We ran PBE0-D3(BJ)//ωB97X-D3(BJ) on the gas-phase reaction WCl5 + cyclo[NHSiH2NHSiH2] → W(NHSiH2NHSiH2Cl)Cl4 (second reactant: a molecular model of a silazane ring of two Si; surface modeled: silicon nitride) (remark: not checked against measurements; a structure keeps a stray imaginary mode; strong spin-orbit coupling is left out) and found that its heat of reaction ΔH at 298 K is -162.1 kJ/mol.